Relaxed structures from a DFT study of C substituting for Si at the coincidence interface of C54 TiSi2(001) with N-terminated wurtzite AlN(000-1)

They can include metastable forms and reference structures, such as a clean host or a free molecule. Learned potentials proposed many of the starting structures, and made any amorphous part.

A periodic cell (Al36CN36Si53Ti27), relaxed in r2SCAN with the first 30 atoms held:
153
Lattice="9.5153 0 0 4.7153 8.2648 0 1.3035 1.5472 25.1302" pbc="T T T"
N 5.257 5.02 20.749
N 11.582 5.033 20.733
N 3.676 2.253 20.753
N 8.428 5.037 20.828
N 9.986 7.765 20.846
N 6.824 7.767 20.883
N 6.841 2.275 20.965
N 10.032 2.282 20.958
N 13.161 7.754 20.977
Al 5.184 3.232 21.401
Al 11.701 3.245 21.384
Al 13.188 5.826 21.388
Al 6.824 5.908 21.403
Al 10.04 5.924 21.361
Al 8.422 8.72 21.412
Al 8.44 3.239 21.493
Al 11.546 8.679 21.51
Al 14.779 8.69 21.547
Si 3.765 4.089 23.588
Si 6.241 5.48 23.874
Si 10.752 5.456 23.879
Si 8.463 9.466 23.87
Ti 6.246 2.646 23.952
Ti 10.914 2.659 24.007
Si 8.569 3.918 23.984
Ti 8.534 6.824 24.014
Ti 13.298 6.858 23.999
Si 6.066 8.249 24.015
Si 11.073 8.272 23.987
Si 13.356 9.537 24.123
Ti 10.873 3.264 0.849
Si 3.674 1.875 0.904
Si 3.769 4.663 0.949
Ti 8.46 7.404 0.943
Si 1.429 0.538 0.957
Si 6.137 0.528 0.998
Si 8.476 1.876 1.007
Ti 6.111 3.279 0.952
Si 8.528 4.668 0.963
Si 6.045 6.017 0.99
Si 10.821 6.006 1
Ti 13.235 7.401 1.097
Si 3.781 0.572 3.089
Si 1.321 1.917 3.085
Si 6.081 1.903 3.11
Ti 3.736 3.277 3.1
Ti 8.488 3.301 3.128
Si 10.913 4.647 3.087
Si 6.145 4.685 3.117
Si 8.431 6.044 3.102
Ti 6.079 7.44 3.123
Ti 10.85 7.416 3.132
Si 8.534 0.571 3.159
Si 3.691 5.988 3.153
Ti 2.585 1.307 5.249
Si 5.003 2.696 5.237
Ti 9.708 5.436 5.21
Si 7.353 6.835 5.237
Si 12.114 6.814 5.237
Si 9.653 8.186 5.249
Ti 7.341 1.318 5.253
Si 9.751 2.671 5.264
Si 2.532 4.01 5.265
Si 7.301 4.033 5.252
Ti 4.946 5.418 5.267
Si 4.904 8.187 5.287
Si 9.762 4.119 7.322
Si 12.081 8.182 7.339
Ti 4.912 1.349 7.383
Si 7.382 2.658 7.438
Si 4.881 3.989 7.391
Ti 7.311 5.45 7.359
Ti 12.151 5.457 7.39
Si 9.712 6.834 7.368
Si 4.998 6.857 7.384
Si 7.292 8.174 7.406
Ti 9.682 1.326 7.492
Si 2.6 2.727 7.45
C 8.401 2.53 9.173
Si 6.154 0.657 9.322
Si 8.617 4.728 9.401
Ti 10.593 3.078 9.537
Ti 6.238 3.432 9.525
Si 6.103 6.141 9.541
Si 10.924 6.237 9.455
Ti 13.273 7.482 9.519
Si 3.954 4.847 9.591
Ti 8.499 7.402 9.582
Si 6.157 8.668 9.617
Si 3.687 2.314 10.009
Ti 8.322 3.024 11.305
Si 9.52 0.724 11.539
Si 7.299 5.486 11.518
Ti 11.445 8.175 11.522
Ti 9.862 5.611 11.576
Si 5.528 2.386 11.708
Si 11.603 3.592 11.718
Si 12.579 5.843 11.698
Si 8.94 8.59 11.718
N 6.784 5.811 13.321
N 5.209 8.608 13.316
N 5.269 2.99 13.43
N 8.377 8.6 13.448
N 8.406 3.039 13.49
N 2.106 3.103 13.466
N 3.667 5.81 13.461
N 9.943 5.797 13.643
N 11.599 8.508 13.605
Al 5.244 4.869 13.928
Al 6.776 7.658 13.89
Al 6.9 2.076 14.047
Al 3.663 2.154 14.031
Al 9.988 2.169 13.975
Al 8.369 4.854 14.003
Al 13.189 7.654 14.022
Al 11.558 4.95 14.08
Al 9.997 7.634 14.056
N 6.796 7.688 15.829
N 3.666 2.18 15.916
N 6.848 2.163 15.944
N 10.023 2.17 15.895
N 5.248 4.915 15.854
N 8.373 4.914 15.926
N 13.198 7.685 15.925
N 11.597 4.935 15.959
N 9.971 7.7 15.954
Al 6.815 5.864 16.448
Al 9.966 5.857 16.445
Al 2.074 3.095 16.481
Al 5.274 3.093 16.467
Al 8.424 3.09 16.489
Al 3.68 5.862 16.468
Al 5.239 8.616 16.497
Al 8.379 8.601 16.465
Al 11.583 8.601 16.487
N 6.83 5.911 18.349
N 9.988 5.896 18.348
N 5.276 3.131 18.363
N 8.437 3.125 18.415
N 11.588 3.127 18.369
N 13.187 5.907 18.36
N 8.387 8.637 18.363
N 11.591 8.644 18.419
N 14.747 8.654 18.418
Al 3.675 2.216 18.889
Al 5.256 4.98 18.89
Al 8.417 4.984 18.92
Al 11.584 4.986 18.862
Al 9.985 7.728 18.929
Al 6.849 2.22 18.992
Al 10.025 2.225 19.007
Al 6.817 7.733 18.974
Al 13.17 7.727 19.006

A periodic cell (Al36CN36Si53Ti27), relaxed in r2SCAN with the first 30 atoms held:
153
Lattice="9.5153 0 0 4.7153 8.2648 0 1.3035 1.5472 25.1302" pbc="T T T"
N 5.257 5.02 20.749
N 11.582 5.033 20.733
N 3.676 2.253 20.753
N 8.428 5.037 20.828
N 9.986 7.765 20.846
N 6.824 7.767 20.883
N 6.841 2.275 20.965
N 10.032 2.282 20.958
N 13.161 7.754 20.977
Al 5.184 3.232 21.401
Al 11.701 3.245 21.384
Al 13.188 5.826 21.388
Al 6.824 5.908 21.403
Al 10.04 5.924 21.361
Al 8.422 8.72 21.412
Al 8.44 3.239 21.493
Al 11.546 8.679 21.51
Al 14.779 8.69 21.547
Si 3.765 4.089 23.588
Si 6.241 5.48 23.874
Si 10.752 5.456 23.879
Si 8.463 9.466 23.87
Ti 6.246 2.646 23.952
Ti 10.914 2.659 24.007
Si 8.569 3.918 23.984
Ti 8.534 6.824 24.014
Ti 13.298 6.858 23.999
Si 6.066 8.249 24.015
Si 11.073 8.272 23.987
Si 13.356 9.537 24.123
Ti 10.866 3.22 0.845
Si 3.668 1.829 0.912
Ti 8.446 7.355 0.946
Si 1.421 0.492 0.951
Si 6.126 0.479 1.001
Si 8.467 1.827 1.004
Ti 6.099 3.226 0.956
Si 3.759 4.616 0.954
Si 8.519 4.621 0.96
Si 6.032 5.964 0.988
Si 10.812 5.961 1.003
Ti 13.222 7.349 1.095
Si 3.808 0.513 3.089
Si 8.552 0.51 3.148
Si 6.088 1.844 3.121
Si 1.34 1.856 3.072
Ti 3.76 3.217 3.112
Ti 8.503 3.242 3.118
Si 6.162 4.622 3.112
Si 10.932 4.585 3.079
Si 8.451 5.977 3.109
Ti 6.106 7.373 3.111
Ti 10.869 7.358 3.142
Si 3.71 5.933 3.154
Ti 2.584 1.195 5.229
Ti 7.344 1.214 5.236
Si 9.757 2.577 5.235
Si 7.307 3.939 5.249
Ti 9.717 5.315 5.214
Si 7.362 6.733 5.239
Si 4.914 8.067 5.248
Si 4.993 2.569 5.3
Si 2.55 3.922 5.267
Ti 4.956 5.303 5.256
Si 12.1 6.704 5.262
Si 9.663 8.093 5.289
Si 9.611 6.665 7.314
Si 12.224 8.116 7.295
Ti 9.789 1.196 7.4
Si 2.701 2.604 7.386
Si 7.35 2.607 7.386
Si 4.928 3.907 7.43
Si 9.758 3.95 7.363
Ti 7.325 5.339 7.384
Ti 12.125 5.367 7.405
Si 5.02 6.718 7.351
Si 7.319 8.091 7.403
Ti 5.027 1.166 7.527
Si 10.956 7.276 9.136
Si 8.376 1.837 9.423
Si 8.671 4.673 9.424
Ti 10.938 3.2 9.507
Si 6.151 6.159 9.529
Ti 13.418 7.445 9.484
Ti 6.248 3.521 9.597
Ti 8.481 7.367 9.579
Si 6.186 8.691 9.63
Si 3.759 1.9 9.724
Si 3.763 4.73 9.686
C 11.788 4.599 10.98
Ti 11.606 8.687 11.288
Ti 10.015 5.719 11.439
Ti 8.423 3.201 11.549
Si 7.36 5.566 11.515
Si 9.564 0.836 11.581
Si 12.617 6.186 11.61
Si 5.358 2.584 11.682
Si 8.937 8.707 11.675
Si 10.903 3.341 11.962
N 6.788 5.906 13.31
N 5.181 3.095 13.426
N 3.604 5.906 13.363
N 5.201 8.672 13.364
N 8.393 8.662 13.418
N 11.584 8.64 13.509
N 8.339 3.133 13.641
N 11.518 3.121 13.605
N 9.98 5.911 13.553
Al 5.214 4.978 13.886
Al 6.782 7.73 13.896
Al 3.611 2.209 14.037
Al 8.397 4.974 13.985
Al 10.028 7.724 14.019
Al 13.138 7.749 13.998
Al 6.816 2.17 14.053
Al 9.892 2.195 14.108
Al 11.545 5.012 14.068
N 5.221 4.987 15.824
N 6.786 7.75 15.834
N 3.639 2.227 15.921
N 8.376 5 15.92
N 11.582 4.994 15.948
N 13.162 7.741 15.906
N 9.97 7.76 15.928
N 6.797 2.22 15.954
N 9.975 2.205 15.98
Al 6.804 5.921 16.437
Al 11.562 3.144 16.482
Al 5.235 3.156 16.463
Al 8.381 3.159 16.484
Al 3.658 5.92 16.466
Al 9.961 5.923 16.453
Al 5.215 8.647 16.517
Al 8.373 8.649 16.465
Al 11.562 8.662 16.499
N 6.818 5.94 18.343
N 5.256 3.169 18.36
N 8.414 3.164 18.414
N 11.577 3.16 18.371
N 9.983 5.932 18.351
N 13.177 5.941 18.357
N 8.381 8.664 18.363
N 11.581 8.678 18.424
N 14.735 8.672 18.431
Al 3.663 2.244 18.888
Al 5.246 5.01 18.891
Al 8.407 5.015 18.92
Al 11.577 5.013 18.865
Al 9.978 7.757 18.936
Al 6.834 2.255 18.991
Al 10.008 2.253 18.997
Al 6.81 7.756 18.975
Al 13.159 7.752 19.015

A slab (Al36CN36Si53Ti27, net moment 5.3 μB), relaxed in r2SCAN with the first 30 atoms held:
153
Lattice="9.5153 0 0 4.7153 8.2648 0 0 0 36.82" pbc="T T F"
N 11.582 5.033 13.535
N 3.676 2.253 13.556
N 5.257 5.02 13.551
N 8.428 5.037 13.63
N 9.986 7.765 13.648
N 6.824 7.767 13.685
N 6.841 2.275 13.767
N 10.032 2.282 13.76
N 13.161 7.754 13.779
Al 3.707 0.455 14.214
Al 2.186 3.245 14.186
Al 5.184 3.232 14.203
Al 3.673 5.826 14.19
Al 6.824 5.908 14.205
Al 10.04 5.924 14.163
Al 0.548 0.425 14.349
Al 6.831 0.414 14.312
Al 8.44 3.239 14.296
Si 3.765 4.089 16.39
Si 3.748 1.201 16.672
Si 6.241 5.48 16.676
Si 10.752 5.456 16.682
Si 6.358 0.007 16.789
Ti 6.246 2.646 16.754
Ti 10.914 2.659 16.809
Si 8.569 3.918 16.786
Ti 8.534 6.824 16.816
Ti 13.298 6.858 16.801
Si 6.066 8.249 16.817
Si 8.641 1.272 16.925
N 3.696 0.432 6.53
N 8.441 3.187 6.501
N 3.668 5.942 6.547
N 0.526 0.437 6.555
N 6.869 0.432 6.554
N 2.096 3.186 6.564
N 5.265 3.187 6.576
N 6.841 5.941 6.559
N 10.013 5.938 6.577
Al 3.643 2.225 6.866
Al 6.912 2.297 6.88
Al 10.008 2.321 6.86
Al 8.394 4.972 6.864
Al 11.654 5.005 6.869
Al 5.235 5.071 6.87
Al 13.173 7.72 6.882
Al 6.878 7.772 6.861
Al 9.947 7.809 6.882
N 6.842 2.248 8.829
N 10.021 2.239 8.833
N 3.698 2.281 8.841
N 5.267 4.997 8.842
N 8.436 5.027 8.835
N 11.573 5.024 8.845
N 6.79 7.784 8.831
N 10.029 7.77 8.83
N 13.168 7.815 8.829
Al 3.69 0.428 9.23
Al 3.666 5.951 9.217
Al 0.517 0.437 9.349
Al 6.874 0.435 9.345
Al 2.084 3.178 9.253
Al 5.274 3.177 9.317
Al 8.442 3.177 9.264
Al 6.841 5.947 9.269
Al 10.006 5.943 9.311
N 3.693 0.417 11.195
N 2.082 3.177 11.205
N 5.286 3.175 11.235
N 3.671 5.964 11.188
N 6.847 5.952 11.211
N 10.001 5.952 11.223
N 0.515 0.435 11.294
N 6.877 0.437 11.289
N 8.438 3.177 11.253
Al 5.259 5.029 11.65
Al 11.599 5.026 11.629
Al 3.679 2.254 11.653
Al 8.423 5.027 11.694
Al 6.833 7.773 11.733
Al 9.986 7.777 11.714
Al 6.856 2.273 11.765
Al 10.032 2.275 11.757
Al 13.173 7.762 11.775
Si 4.942 3.349 18.82
Ti 12.134 4.735 18.782
Ti 5.009 0.601 18.871
Si 2.698 1.999 18.873
Si 7.398 1.99 18.928
Si 9.738 3.335 18.929
Ti 7.375 4.737 18.893
Si 5.035 6.125 18.878
Si 9.794 6.13 18.886
Si 7.311 7.478 18.909
Si 12.083 7.474 18.922
Ti 9.78 0.596 19.03
Ti 2.628 0.615 21.03
Si 5.051 2.013 21
Si 2.583 3.356 20.991
Ti 5.004 4.717 21.024
Ti 9.748 4.748 21.036
Si 7.398 6.134 21.046
Si 12.176 6.094 21.008
Si 9.711 7.483 21.018
Ti 7.411 0.592 21.058
Si 9.794 2.019 21.088
Si 7.346 3.343 21.054
Si 4.954 7.432 21.088
Ti 3.826 2.686 23.131
Si 10.986 4.05 23.146
Ti 10.937 6.787 23.137
Si 8.576 8.189 23.129
Si 1.42 1.278 23.177
Si 6.164 1.286 23.153
Ti 8.567 2.676 23.2
Si 6.23 4.084 23.201
Si 3.78 5.402 23.171
Si 8.523 5.4 23.168
Ti 6.185 6.794 23.204
Si 13.347 8.188 23.191
Si 3.794 1.266 25.218
Si 10.977 8.175 25.229
Si 8.575 1.274 25.341
Ti 6.191 2.657 25.33
Ti 10.962 2.683 25.313
Si 3.883 4.075 25.308
Si 8.553 4.099 25.344
Si 10.938 5.399 25.261
Ti 8.542 6.813 25.272
Ti 13.349 6.792 25.324
Si 6.199 8.211 25.338
Si 6.142 5.396 25.413
Ti 5.023 0.612 27.313
Si 9.753 6.098 27.345
Si 2.771 1.934 27.401
Si 9.715 3.339 27.426
Si 12.121 7.422 27.42
Ti 9.829 0.656 27.503
Si 7.343 1.885 27.471
Si 5.016 3.411 27.541
Ti 12.095 4.658 27.452
Si 7.362 7.564 27.482
Si 4.92 6.151 27.628
Ti 7.423 4.737 27.715
Si 1.633 2.767 29.302
Si 8.998 7.341 29.269
Ti 6.586 0.391 29.498
Ti 9.766 4.94 29.547
Si 12.154 6.13 29.518
Ti 8.757 2.197 29.644
Si 6.378 3.036 29.582
C 7.932 4.064 29.706
Si 13.726 7.844 29.715

A slab (Al36CN36Si53Ti27, net moment 6.4 μB), relaxed in r2SCAN with the first 30 atoms held:
153
Lattice="9.5153 0 0 4.7153 8.2648 0 0 0 36.82" pbc="T T F"
N 11.582 5.033 13.535
N 3.676 2.253 13.556
N 5.257 5.02 13.551
N 8.428 5.037 13.63
N 9.986 7.765 13.648
N 6.824 7.767 13.685
N 6.841 2.275 13.767
N 10.032 2.282 13.76
N 13.161 7.754 13.779
Al 3.707 0.455 14.214
Al 2.186 3.245 14.186
Al 5.184 3.232 14.203
Al 3.673 5.826 14.19
Al 6.824 5.908 14.205
Al 10.04 5.924 14.163
Al 0.548 0.425 14.349
Al 6.831 0.414 14.312
Al 8.44 3.239 14.296
Si 3.765 4.089 16.39
Si 3.748 1.201 16.672
Si 6.241 5.48 16.676
Si 10.752 5.456 16.682
Si 6.358 0.007 16.789
Ti 6.246 2.646 16.754
Ti 10.914 2.659 16.809
Si 8.569 3.918 16.786
Ti 8.534 6.824 16.816
Ti 13.298 6.858 16.801
Si 6.066 8.249 16.817
Si 8.641 1.272 16.925
N 3.696 0.432 6.529
N 8.441 3.187 6.5
N 3.669 5.942 6.546
N 0.526 0.437 6.556
N 6.869 0.432 6.555
N 2.096 3.186 6.564
N 5.265 3.187 6.576
N 6.841 5.941 6.559
N 10.014 5.939 6.577
Al 3.642 2.225 6.865
Al 6.912 2.297 6.88
Al 10.008 2.321 6.859
Al 8.395 4.972 6.864
Al 11.655 5.005 6.869
Al 5.234 5.07 6.87
Al 13.173 7.72 6.882
Al 6.877 7.773 6.862
Al 9.948 7.809 6.881
N 6.842 2.248 8.829
N 10.021 2.239 8.833
N 3.698 2.281 8.841
N 5.267 4.997 8.842
N 8.436 5.028 8.835
N 11.573 5.024 8.845
N 6.791 7.783 8.83
N 10.029 7.77 8.83
N 13.168 7.815 8.829
Al 3.69 0.428 9.231
Al 3.665 5.951 9.218
Al 0.517 0.438 9.348
Al 6.874 0.435 9.345
Al 2.085 3.178 9.252
Al 5.274 3.177 9.316
Al 8.442 3.177 9.264
Al 6.841 5.947 9.271
Al 10.006 5.944 9.311
N 3.693 0.416 11.196
N 2.082 3.177 11.205
N 5.286 3.175 11.234
N 3.671 5.964 11.188
N 6.847 5.952 11.212
N 10.001 5.953 11.223
N 0.515 0.435 11.294
N 6.877 0.437 11.29
N 8.438 3.177 11.253
Al 11.599 5.026 11.629
Al 3.679 2.254 11.653
Al 5.259 5.029 11.65
Al 8.423 5.027 11.694
Al 6.833 7.773 11.733
Al 9.986 7.777 11.714
Al 6.856 2.273 11.764
Al 10.032 2.275 11.756
Al 13.174 7.762 11.775
Si 4.941 3.35 18.819
Ti 12.134 4.734 18.782
Ti 5.009 0.6 18.871
Si 2.698 1.999 18.875
Si 7.399 1.992 18.927
Si 9.737 3.335 18.931
Ti 7.376 4.737 18.892
Si 5.035 6.122 18.874
Si 9.794 6.126 18.887
Si 7.312 7.479 18.908
Si 12.084 7.473 18.919
Ti 9.779 0.598 19.029
Ti 2.628 0.613 21.032
Si 5.048 2.015 20.998
Si 2.579 3.356 20.995
Ti 5.006 4.717 21.022
Ti 9.749 4.747 21.043
Si 7.404 6.132 21.044
Si 12.174 6.093 21.003
Si 9.712 7.482 21.019
Ti 7.407 0.592 21.052
Si 9.79 2.019 21.091
Si 7.348 3.341 21.051
Si 4.956 7.432 21.08
Si 6.164 1.297 23.143
Ti 3.82 2.684 23.135
Ti 10.938 6.78 23.138
Si 8.581 8.182 23.127
Si 1.422 1.28 23.185
Ti 8.57 2.68 23.205
Si 6.229 4.079 23.194
Si 10.989 4.051 23.165
Si 3.774 5.402 23.159
Si 8.515 5.401 23.172
Ti 6.183 6.794 23.189
Si 13.345 8.181 23.172
Si 3.788 1.266 25.216
Si 10.964 8.191 25.202
Si 8.599 1.254 25.314
Ti 6.187 2.66 25.331
Ti 10.955 2.672 25.339
Si 3.843 4.083 25.301
Si 10.911 5.398 25.309
Ti 8.542 6.819 25.289
Ti 13.337 6.785 25.313
Si 6.2 8.198 25.323
Si 8.561 4.093 25.356
Si 6.146 5.392 25.367
Ti 5.049 0.625 27.292
Si 2.811 1.893 27.416
Si 7.443 1.914 27.418
Si 9.698 6.197 27.404
Si 12.079 7.428 27.385
Ti 9.824 0.633 27.505
Si 4.934 3.421 27.5
Si 9.699 3.377 27.49
Ti 12.129 4.725 27.544
Si 5.065 6.183 27.502
Si 7.322 7.527 27.498
Ti 7.389 4.727 27.654
C 11.934 6.323 29.079
Si 1.577 2.592 29.295
Si 6.204 2.688 29.401
Ti 10.21 4.941 29.519
Si 8.385 6.677 29.501
Si 13.378 7.598 29.517
Ti 10.807 8.045 29.491
Ti 8.644 2.136 29.628
Si 7.729 4.482 30.314

A slab (Al36CN36Si53Ti27, net moment 6.1 μB), relaxed in r2SCAN with the first 30 atoms held:
153
Lattice="9.5153 0 0 4.7153 8.2648 0 0 0 36.82" pbc="T T F"
N 11.582 5.033 13.535
N 3.676 2.253 13.556
N 5.257 5.02 13.551
N 8.428 5.037 13.63
N 9.986 7.765 13.648
N 6.824 7.767 13.685
N 6.841 2.275 13.767
N 10.032 2.282 13.76
N 13.161 7.754 13.779
Al 3.707 0.455 14.214
Al 2.186 3.245 14.186
Al 5.184 3.232 14.203
Al 3.673 5.826 14.19
Al 6.824 5.908 14.205
Al 10.04 5.924 14.163
Al 0.548 0.425 14.349
Al 6.831 0.414 14.312
Al 8.44 3.239 14.296
Si 3.765 4.089 16.39
Si 3.748 1.201 16.672
Si 6.241 5.48 16.676
Si 10.752 5.456 16.682
Si 6.358 0.007 16.789
Ti 6.246 2.646 16.754
Ti 10.914 2.659 16.809
Si 8.569 3.918 16.786
Ti 8.534 6.824 16.816
Ti 13.298 6.858 16.801
Si 6.066 8.249 16.817
Si 8.641 1.272 16.925
N 3.695 0.432 6.529
N 8.441 3.187 6.5
N 3.668 5.942 6.545
N 0.526 0.437 6.556
N 6.869 0.432 6.554
N 2.096 3.186 6.564
N 5.265 3.187 6.576
N 6.841 5.941 6.559
N 10.013 5.938 6.577
Al 3.642 2.225 6.865
Al 6.912 2.297 6.88
Al 10.008 2.321 6.859
Al 8.395 4.972 6.863
Al 11.654 5.005 6.868
Al 5.234 5.071 6.87
Al 13.173 7.72 6.882
Al 6.878 7.773 6.862
Al 9.947 7.809 6.881
N 6.842 2.248 8.828
N 10.021 2.239 8.833
N 3.698 2.281 8.841
N 5.267 4.997 8.842
N 8.436 5.028 8.835
N 11.573 5.024 8.845
N 6.79 7.783 8.83
N 10.029 7.77 8.83
N 13.169 7.815 8.829
Al 3.69 0.428 9.231
Al 3.666 5.951 9.218
Al 0.517 0.438 9.348
Al 6.874 0.435 9.344
Al 2.085 3.178 9.251
Al 5.274 3.177 9.317
Al 8.442 3.177 9.264
Al 6.841 5.947 9.271
Al 10.006 5.944 9.311
N 3.693 0.417 11.195
N 2.082 3.177 11.205
N 5.285 3.175 11.235
N 3.671 5.964 11.188
N 6.847 5.952 11.211
N 10.001 5.952 11.223
N 0.515 0.435 11.294
N 6.878 0.437 11.289
N 8.438 3.177 11.253
Al 11.599 5.026 11.629
Al 3.678 2.254 11.653
Al 5.259 5.029 11.65
Al 8.423 5.027 11.694
Al 6.833 7.773 11.733
Al 9.986 7.777 11.714
Al 6.856 2.273 11.764
Al 10.032 2.275 11.756
Al 13.173 7.762 11.775
Si 4.941 3.348 18.822
Ti 12.134 4.735 18.782
Ti 5.008 0.602 18.874
Si 2.697 1.999 18.874
Si 7.398 1.99 18.928
Si 9.738 3.335 18.926
Ti 7.375 4.736 18.892
Si 5.033 6.123 18.876
Si 9.795 6.131 18.887
Si 7.312 7.481 18.907
Si 12.083 7.475 18.922
Ti 9.78 0.595 19.027
Ti 2.632 0.612 21.032
Si 5.051 2.018 21.008
Si 2.592 3.356 20.99
Ti 5.007 4.721 21.023
Ti 9.747 4.748 21.033
Si 7.396 6.134 21.04
Si 12.173 6.093 21.007
Si 9.705 7.483 21.026
Ti 7.406 0.593 21.058
Si 9.793 2.018 21.078
Si 7.343 3.344 21.052
Si 4.956 7.433 21.083
Ti 3.82 2.674 23.146
Si 10.982 4.042 23.13
Ti 10.943 6.799 23.138
Si 1.416 1.268 23.165
Si 6.163 1.29 23.166
Ti 8.568 2.677 23.182
Si 6.229 4.083 23.204
Si 3.777 5.404 23.162
Si 8.529 5.432 23.152
Ti 6.184 6.79 23.197
Si 8.582 8.201 23.153
Si 13.346 8.187 23.181
Si 10.947 5.378 25.231
Si 3.795 1.268 25.28
Si 8.564 1.271 25.308
Ti 6.191 2.663 25.347
Ti 10.981 2.663 25.277
Si 3.887 4.074 25.303
Si 8.507 4.123 25.275
Ti 8.545 6.815 25.303
Ti 13.337 6.798 25.317
Si 6.202 8.212 25.319
Si 10.954 8.19 25.258
Si 6.133 5.409 25.412
Si 9.643 3.402 27.308
Si 9.846 6.087 27.328
Ti 5.011 0.608 27.417
Ti 12.117 4.623 27.423
Si 12.117 7.405 27.405
Ti 9.839 0.72 27.46
Si 7.409 1.922 27.471
Si 2.707 1.974 27.522
Si 4.981 3.4 27.538
Si 7.308 7.542 27.504
Si 4.945 6.196 27.642
Ti 7.432 4.736 27.651
C 10.89 2.854 28.704
Ti 10.316 4.775 29.425
Si 8.65 6.758 29.36
Ti 6.683 0.28 29.484
Ti 8.925 2.316 29.527
Si 6.397 2.946 29.497
Si 12.539 6.124 29.527
Si 13.9 7.991 29.737
Si 7.917 4.617 30.373

A slab (Al36CN36Si53Ti27, net moment 5.9 μB), relaxed in r2SCAN with the first 30 atoms held:
153
Lattice="9.5153 0 0 4.7153 8.2648 0 0 0 36.82" pbc="T T F"
N 11.582 5.033 13.535
N 3.676 2.253 13.556
N 5.257 5.02 13.551
N 8.428 5.037 13.63
N 9.986 7.765 13.648
N 6.824 7.767 13.685
N 6.841 2.275 13.767
N 10.032 2.282 13.76
N 13.161 7.754 13.779
Al 3.707 0.455 14.214
Al 2.186 3.245 14.186
Al 5.184 3.232 14.203
Al 3.673 5.826 14.19
Al 6.824 5.908 14.205
Al 10.04 5.924 14.163
Al 0.548 0.425 14.349
Al 6.831 0.414 14.312
Al 8.44 3.239 14.296
Si 3.765 4.089 16.39
Si 3.748 1.201 16.672
Si 6.241 5.48 16.676
Si 10.752 5.456 16.682
Si 6.358 0.007 16.789
Ti 6.246 2.646 16.754
Ti 10.914 2.659 16.809
Si 8.569 3.918 16.786
Ti 8.534 6.824 16.816
Ti 13.298 6.858 16.801
Si 6.066 8.249 16.817
Si 8.641 1.272 16.925
N 3.696 0.432 6.529
N 8.441 3.187 6.5
N 3.669 5.942 6.545
N 0.527 0.436 6.556
N 6.869 0.432 6.555
N 2.096 3.186 6.564
N 5.265 3.187 6.576
N 6.841 5.941 6.559
N 10.013 5.938 6.578
Al 3.643 2.225 6.866
Al 6.912 2.297 6.88
Al 10.008 2.321 6.86
Al 8.394 4.972 6.863
Al 11.655 5.006 6.869
Al 5.235 5.072 6.87
Al 13.173 7.72 6.882
Al 6.878 7.772 6.861
Al 9.947 7.809 6.882
N 6.842 2.248 8.829
N 10.021 2.239 8.833
N 3.698 2.28 8.841
N 5.266 4.997 8.842
N 8.437 5.027 8.835
N 11.573 5.024 8.845
N 6.791 7.784 8.83
N 10.028 7.77 8.83
N 13.169 7.814 8.829
Al 3.69 0.428 9.232
Al 3.666 5.951 9.219
Al 0.517 0.438 9.348
Al 6.874 0.435 9.344
Al 2.085 3.178 9.252
Al 5.274 3.177 9.316
Al 8.442 3.177 9.265
Al 6.841 5.947 9.268
Al 10.006 5.943 9.311
N 3.693 0.417 11.196
N 2.082 3.177 11.206
N 5.286 3.175 11.234
N 3.671 5.964 11.188
N 6.847 5.952 11.211
N 10.001 5.953 11.223
N 0.515 0.435 11.294
N 6.878 0.436 11.29
N 8.438 3.177 11.253
Al 5.259 5.029 11.65
Al 11.599 5.026 11.629
Al 3.679 2.254 11.653
Al 8.423 5.027 11.694
Al 6.833 7.773 11.733
Al 9.986 7.777 11.714
Al 6.856 2.273 11.764
Al 10.032 2.274 11.756
Al 13.174 7.762 11.775
Si 4.943 3.346 18.827
Ti 12.134 4.736 18.786
Ti 5.009 0.6 18.874
Si 2.698 2.001 18.873
Si 7.397 1.986 18.928
Si 9.737 3.337 18.926
Ti 7.375 4.737 18.886
Si 5.036 6.121 18.873
Si 9.794 6.128 18.888
Si 7.311 7.479 18.906
Si 12.083 7.474 18.926
Ti 9.779 0.596 19.026
Ti 2.633 0.61 21.027
Si 5.057 2.009 21.014
Si 7.349 3.342 21.035
Si 2.58 3.357 20.996
Ti 4.996 4.725 21.024
Ti 9.75 4.746 21.039
Si 7.404 6.126 21.032
Si 12.165 6.096 21.025
Si 9.717 7.481 21.026
Ti 7.407 0.59 21.065
Si 9.797 2.017 21.078
Si 4.952 7.434 21.076
Ti 3.815 2.686 23.134
Si 6.22 4.062 23.146
Si 8.581 8.177 23.132
Si 1.42 1.264 23.163
Si 6.166 1.257 23.182
Ti 8.572 2.672 23.176
Si 10.99 4.074 23.151
Si 3.784 5.436 23.205
Si 8.531 5.411 23.165
Ti 6.195 6.798 23.169
Ti 10.933 6.806 23.17
Si 13.35 8.15 23.199
Si 3.806 1.252 25.212
Si 8.59 1.247 25.274
Ti 6.185 2.691 25.274
Ti 10.964 2.669 25.281
Si 3.843 4.074 25.295
Si 8.602 4.066 25.308
Si 6.174 5.383 25.288
Si 10.915 5.415 25.308
Ti 8.529 6.803 25.289
Si 6.194 8.187 25.301
Ti 13.306 6.8 25.448
Si 10.967 8.182 25.385
Si 7.456 1.862 27.294
Ti 4.911 0.699 27.387
Si 2.719 1.939 27.353
Si 9.752 3.341 27.434
Si 5.287 5.93 27.439
Si 9.844 6.211 27.374
Ti 9.781 0.555 27.466
Si 4.957 3.411 27.454
Ti 12.161 4.749 27.478
Si 7.292 7.48 27.496
Ti 7.463 4.641 27.578
C 13.306 6.796 28.043
Ti 11.64 7.856 28.486
Si 1.632 2.6 29.292
Si 6.263 2.597 29.298
Si 8.335 6.559 29.414
Ti 8.706 2.15 29.534
Ti 10.181 4.889 29.513
Si 12.607 5.89 29.836
Si 13.848 7.804 29.831
Si 7.656 4.423 30.254
